Calculated properties

formula & system & functional & remark & result \\
\hline
BH₃/fluorinated m-HfO₂(-111) (18.3 F nm⁻²) & 0.76 intact molecules per nm² & HSE06-D3//r²SCAN+rVV10 & not checked against measurements; counts from the monomer, though the vapour can be largely dimers; the surface is metastable, as it has a lower form & E_ad (negative values indicate attraction to the surface) -0.82 eV \\
polar orthorhombic (Pca21) Hf0.5Zr0.5O2 with La on 6.25% of the cation sites and compensating vacancies on 1.56% of the O sites & (001) film at 0% biaxial strain, one quasi-random Hf15Zr15La2O63 cell & HSE06 on r²SCAN+rVV10 geometries & not checked against measurements & calculated band-gap energy (counting any defect levels) 5.01 eV \\
amorphous multicomponent oxide with In, Ga and Zn cations in a mole ratio of 1:4:1 & O atom (bonded to 1 In and 2 Ga; 3.50 Å from the defect) at interstitial H (charge +1; as a hydroxyl; nearest metals Ga at 2.5 Å, Ga at 2.5 Å, Ga at 2.7 Å, Ga at 2.7 Å and Ga at 2.8 Å) & LAK on r²SCAN geometries & such values missed their lab check; a learned potential made the glass & ¹⁷O quadrupolar coupling constant C_Q 4.49 MHz \\
amorphous In-Ga oxide (In:Ga = 3:1) & O atom (neighbours In at 2.07 Å (which has 4 O), In at 2.15 Å (6 O), In at 2.20 Å (6 O); 2.83 Å from the defect) at an O vacancy (charge 0; the missing O was bonded to 2 In and 1 Ga; nearest metals Ga at 1.6 Å, In at 2.0 Å, In at 2.2 Å, Ga at 3.0 Å and In at 3.5 Å), 1 eV broadening, energy scale calibrated to ZnO's measured peak & r²SCAN with half a core hole & such values missed their lab check; a learned potential made the glass & O K-edge onset energy (σ = 0.25 Mb) 530.72 eV; center of gravity of the O K-edge absorption from 528 to 548 eV 538.01 eV; O K-edge XANES peak energy (peak 1 of 4) 533.2 eV; O K-edge XAS peak position (peak 2 of 4) 536.8 eV; energy position of peak 3 of 4 in the O K-edge absorption spectrum 539.1 eV; E_peak (O K-edge XAS, peak 4 of 4) 543.8 eV \\
unsupported 8-cation-layer Hf₀.₅Zr₀.₅O₂ (111) slab cleaved from the monoclinic P21/c phase & alternating Hf and Zr planes, in-plane lattice parameters relaxed, as-cut areas used, clean surfaces & r²SCAN+rVV10 & not checked against measurements & effective coordination number in cation layer 7, counted from the surface with the higher vacuum level 6.7; effective coordination number in cation layer 8, counted from the surface with the higher vacuum level 5.6 \\
a free-standing (001) film of 6 cation layers cut from anatase (I41/amd) TiO2 & 2×2 cell, with 6 HF taken up on each face per 57 Å² cell & r²SCAN+rVV10 & not checked against measurements; these methods wrongly put other TiO2 phases below rutile & total energy minus the energies of bulk rutile (P42/mnm) and isolated HF at 0 K -359.2 meV per cation; E_bulk(parent crystal) − E_bulk(rutile, P42/mnm) -4.3 meV per cation \\
amorphous InGaZnO4 (cooled at 3 K/ps) & Zn atom (bonded to 4 O; 1.79 Å from the defect) at an O vacancy (charge +2; the missing O was bonded to 1 In, 1 Ga and 2 Zn; nearest metals Zn at 1.8 Å, Zn at 1.8 Å, Ga at 2.7 Å, In at 3.0 Å and Zn at 3.0 Å) & DFT-r2SCAN & not checked against measurements; a learned potential made the glass; includes a lasting rearrangement of the glass; without the cell's charged background, about 0.2 eV higher per unit of positive charge; with the core hole its sign may differ & initial-state Zn 1s core-level binding energy shift relative to the Zn average in the defect-free film 0.51 eV; initial-state chemical shift of the Zn 1s XPS binding energy from the same atom's defect-free value 0.38 eV \\
amorphous multicomponent oxide with In, Ga and Zn cations in a mole ratio of 2:1:1 & O atom (bonded to 4 In; 3.35 Å from the defect) at an O vacancy (charge 0; the missing O was bonded to 1 In, 1 Ga and 1 Zn; nearest metals Zn at 1.5 Å, Ga at 1.7 Å, In at 2.1 Å, Ga at 2.9 Å and Zn at 3.5 Å) & DFT-r2SCAN & such values missed their lab check; a learned potential made the glass & ¹⁷O quadrupolar coupling constant C_Q -1.02 MHz; asymmetry η_Q of the quadrupole coupling tensor 0.54 \\